Calculated properties

gas-phase dissociative ionization e⁻ + AlMe2(NCO) → AlMe2⁺ + NCO + 2 e⁻ | B2GP-PLYP-D3(BJ)//ωB97X-D3(BJ) (remark: not checked against measurements) | thermochemical threshold energy at 0 K: 11.67 eV
gas-phase dissociative electron attachment e⁻ + Ru(allyl)Cl(CO) → Ru(allyl)(CO)⁻ + Cl | PBE0-D3(BJ)//ωB97X-D3(BJ) (remark: not checked against measurements; a ground state's spin is unsure) | thermochemical threshold energy at 0 K: 3.03 eV
gas-phase dissociative electron attachment e⁻ + HfCl3(OiPr) → HfCl2(OiPr) + Cl⁻ | r2SCAN-D4//ωB97X-D3(BJ) (remark: not checked against measurements) | thermochemical threshold energy at 0 K: 1.73 eV
formation of a rearranged MnOCl⁺ ion via e⁻ + MnO2Cl → MnOCl⁺ + O + 2e⁻ in the gas phase | ωB97M-V//ωB97X-D3(BJ) (remark: not checked against measurements; unsure, as CCSD(T) disagrees; a ground state's spin is unsure) | thermochemical threshold energy at 0 K: 13.00 eV
gas-phase reaction e + AuBr → Br⁺ + Au + 2e | ωB97M-V//ωB97X-D3(BJ) (remark: not checked against measurements; includes a large, rough spin-orbit shift) | thermochemical threshold energy at 0 K: 14.26 eV
gas-phase ion-pair dissociation e⁻ + CHF2CHF → C2HF3⁺ + H⁻ + e⁻, parent molecule: 1,2,2-trifluoroethyl radical | PBE0-D3(BJ)//ωB97X-D3(BJ) (remark: not checked against measurements) | thermochemical threshold energy at 0 K: 11.04 eV
the gas-phase dissociative electron attachment e⁻ + SiF2Cl2 → SiFCl2⁻ + F | r2SCAN-D4//ωB97X-D3(BJ) (remark: not checked against measurements) | thermochemical threshold energy at 0 K: 4.02 eV
reaction SnH(OH)2(g) + e⁻ → Sn(OH)2⁺(g) + H(g) + 2e⁻ | r2SCAN-D4//ωB97X-D3(BJ) (remark: not checked against measurements) | thermochemical threshold energy at 0 K: 10.28 eV
gas-phase ion-pair formation e⁻ + Mg(iPr-amd)2 → Mg(iPr-amd)⁺ + iPr-amd⁻ + e⁻, iPr-amd: N,N'-diisopropylacetamidinato | r2SCAN-D4//ωB97X-D3(BJ) (remark: not checked against measurements) | thermochemical threshold energy at 0 K: 8.31 eV
gas-phase ion-pair formation e⁻ + n-C3F7OCH3 → CH3OCFCF2CF3⁺ + F⁻ + e⁻, parent molecule: heptafluoropropyl methyl ether | PBE0-D3(BJ)//ωB97X-D3(BJ) (remark: not checked against measurements) | thermochemical threshold energy at 0 K: 9.24 eV
the gas-phase dissociative ionization e⁻ + GeMe(vinyl) → GeMe⁺ + C2H3 + 2 e⁻ | CCSD(T)//ωB97X-D3(BJ) (remark: not checked against measurements) | thermochemical threshold energy at 0 K: 10.22 eV
the gas-phase dissociative electron attachment e⁻ + HfCp2H2 → HfCp2H⁻ + H | PBE0-D3(BJ)//ωB97X-D3(BJ) (remark: not checked against measurements; a ground state's spin is unsure) | thermochemical threshold energy at 0 K: 2.75 eV
the gas-phase dissociative electron attachment e⁻ + Ti(NHMe)(OMe)3 → Ti(OMe)3 + NHMe⁻ | r2SCAN-D4//ωB97X-D3(BJ) (remark: not checked against measurements) | thermochemical threshold energy at 0 K: 2.96 eV
gas-phase dissociative electron attachment e⁻ + SiH3(nPr) → SiH3 + nPr⁻ | B2GP-PLYP-D3(BJ)//ωB97X-D3(BJ) (remark: not checked against measurements) | thermochemical threshold energy at 0 K: 3.66 eV
gas-phase dissociative ionization e⁻ + GeH3(iBu) → GeH3 + iBu⁺ (rearranged) + 2 e⁻ | B2GP-PLYP-D3(BJ)//ωB97X-D3(BJ) (remark: not checked against measurements) | thermochemical threshold energy at 0 K: 9.66 eV
gas-phase dissociative ionization e⁻ + GaH2Ph → GaH2 + Ph⁺ + 2 e⁻ | PBE0-D3(BJ)//ωB97X-D3(BJ) (remark: not checked against measurements) | thermochemical threshold energy at 0 K: 11.84 eV
dissociative attachment of a free electron to RuCl2Br (gas phase, products RuClBr⁻ and Cl) | PBE0-D3(BJ)//ωB97X-D3(BJ) (remark: not checked against measurements) | thermochemical threshold energy at 0 K: -0.01 eV
gas-phase ion-pair process e⁻ + Sc(OH)2 → Sc(OH)⁺ + OH⁻ + e⁻ | PBE0-D3(BJ)//ωB97X-D3(BJ) (remark: not checked against measurements) | thermochemical threshold energy at 0 K: 9.66 eV
dissociative electron capture by gaseous NbF5(CO) to form the NbF5⁻ anion and neutral CO | ωB97M-V//ωB97X-D3(BJ) (remark: not checked against measurements) | thermochemical threshold energy at 0 K: -1.64 eV
the gas-phase dissociative ionization e⁻ + Mo(O)Me → MoO + CH3⁺ + 2 e⁻ | PBE0-D3(BJ)//ωB97X-D3(BJ) (remark: not checked against measurements) | thermochemical threshold energy at 0 K: 12.79 eV
gas-phase dissociative ionization e⁻ + W(CO)5(NCMe) → W(CO)5 + MeCN⁺ + 2 e⁻, NCMe: acetonitrile | PBE0-D3(BJ)//ωB97X-D3(BJ) (remark: not checked against measurements) | thermochemical threshold energy at 0 K: 13.34 eV
gas-phase electron-impact dissociative ionization e + SiF(OH)3 → SiF(OH)2⁺ + OH + 2e | r2SCAN-D4//ωB97X-D3(BJ) (remark: not checked against measurements) | thermochemical threshold energy at 0 K: 13.19 eV
reaction HfHF(g) + e⁻ → HfF⁺(g) + H(g) + 2e⁻ | ωB97M-V//ωB97X-D3(BJ) (remark: not checked against measurements; spin-contaminated) | thermochemical threshold energy at 0 K: 9.79 eV
the gas-phase dissociative ionization e⁻ + GaCl3(OH2) → GaCl2(OH2)⁺ + Cl + 2 e⁻ | r2SCAN-D4//ωB97X-D3(BJ) (remark: not checked against measurements) | thermochemical threshold energy at 0 K: 11.36 eV